Task: estimate the r²SCAN+rVV10 result for a Mo atom (bonded to 2 O and 2 Cl, and to O of the surface) of intact adsorbed MoO2Cl2 on AlN(0001) with H2O adsorbed on a quarter of the first-layer Al atoms and OH on all the others (coverage 1.00 per nm²) (remark: the slab has an unscreened polarization field; the surface is metastable, as it has a lower form).
Answer: length of the shortest molybdenum–oxygen bond 1.69 Å, longest Mo–O bond length 1.71 Å, length of the shortest molybdenum–chlorine bond 2.29 Å, longest Mo–Cl bond length 2.32 Å, Mo–O bond length to the surface 2.16 Å and height relative to the topmost heavy atom of the surface before adsorption 2.1 Å